RuMoN2 (R-3m), at 8 GPa / r2SCAN meta-GGA / density of states within about 0.2 eV of the Fermi level: 0.701 states/eV per atom / mean Fermi velocity: 4.564 10⁵ m/s
Ga4As3 (R-3m, #166) / DFT (PBEsol) / density of states within about 0.2 eV of the Fermi level: 0.415 states/eV per atom
NiCoSi2 (P2_1, #4), -1% strain applied along the [100] axis / DFT (PBEsol) / density of states within about 0.2 eV of the Fermi level: 0.399 states/eV per atom / energy relative to the unstrained cell: 0.865 meV/atom / uniaxial stress, positive in tension: -2.526 GPa
ZrWS4 (P-6m2, #187) / optB88-vdW (remark: doubtful) / density of states within about 0.2 eV of the Fermi level: 0.189 states/eV per atom